Within PET-OMAD-S (machine-learned potential), TlAlPAs [P3m1] is found to have an elastic constant C44 of 22.74 GPa, a Poisson's ratio (Hill average) of 0.311, a longitudinal speed of sound in a polycrystal of 4.132 km/s, a transverse speed of sound in a polycrystal of 2.162 km/s and an elastic Debye temperature of 246.9 K. Mo₄W₂TaTi [R3̄m] was studied in SevenNet-0 (machine-learned potential), where its elastic constant C44 equals 46.69 GPa. GaInS₂ [R3m] was studied in PET-OMAD-S+D3(BJ) (machine-learned potential), where its elastic constant C44 equals 15.90 GPa. Within Stillinger-Weber (force field), Hg₂Cd₄SeS₅ [P3m1] is found to have an elastic constant C44 of 30.09 GPa, a Poisson's ratio (Hill average) of 0.273, a longitudinal speed of sound in a polycrystal of 4.232 km/s, a transverse speed of sound in a polycrystal of 2.366 km/s and an elastic Debye temperature of 266.8 K. YSc₄N₅ [I4/mmm] was studied in PET-OMAD-S (machine-learned potential), where its elastic constant C44 equals 150.0 GPa, its Poisson's ratio (Hill average) equals 0.185, its longitudinal speed of sound in a polycrystal equals 9.114 km/s, its transverse speed of sound in a polycrystal equals 5.668 km/s and its elastic Debye temperature equals 816.1 K. TiSiC2 [R3m] was studied in PET-OMat-S+D3(BJ) (machine-learned potential), where its elastic constant C44 equals 26.22 GPa. Within MACE-MPA-0 (machine-learned potential), PbSiC2 [P3m1] is found to have an elastic constant C44 of 34.87 GPa. Within MACE-MPA-0 (machine-learned potential), Zn₃CdMg₂Se₆ [P3m1] is found to have an elastic constant C44 of 16.48 GPa. Within SevenNet-l3i5 (machine-learned potential), GaScYN₃ [P3m1] is found to have an elastic constant C44 of 77.05 GPa, a Poisson's ratio (Hill average) of 0.324, a longitudinal speed of sound in a polycrystal of 7.125 km/s, a transverse speed of sound in a polycrystal of 3.639 km/s and an elastic Debye temperature of 529.2 K. GaInBi₂O₆ [P6̄m2] was studied in SevenNet-0 (machine-learned potential), where its elastic constant C44 equals 61.79 GPa, its Poisson's ratio (Hill average) equals 0.374, its longitudinal speed of sound in a polycrystal equals 4.919 km/s, its transverse speed of sound in a polycrystal equals 2.204 km/s and its elastic Debye temperature equals 301.5 K. Within MEAM (force field), Fe₃Mn [R3̄m] is found to have an elastic constant C44 of 66.72 GPa, a Poisson's ratio (Hill average) of 0.291, a longitudinal speed of sound in a polycrystal of 5.910 km/s, a transverse speed of sound in a polycrystal of 3.208 km/s and an elastic Debye temperature of 467.1 K. Within PBE, antifluorite lithium telluride is found to have an elastic constant C44 of 20.93 GPa, a Poisson's ratio (Hill average) of 0.213, a longitudinal speed of sound in a polycrystal of 3.874 km/s, a transverse speed of sound in a polycrystal of 2.340 km/s and an elastic Debye temperature of 270.6 K.